Computed values

formula, space group, theory, shallow-donor binding energy in the hydrogenic effective-mass approximation [meV], effective Bohr radius of a hydrogenic donor [Å], static relative permittivity εr screening a point charge
magnesium germanium diarsenide (MgGeAs2), I-42d, r2SCAN meta-GGA, 10.3, 57.9, 12.1
As2CdGeNa, P-1, r2SCAN meta-GGA, 27.0, 14.3, 17.6
In2TeSe, P-6m2, r2SCAN meta-GGA, 16.8, 42.7, 9.9
In2O5Sn, Cmcm, r2SCAN meta-GGA, 36.4, 19.3, 10.2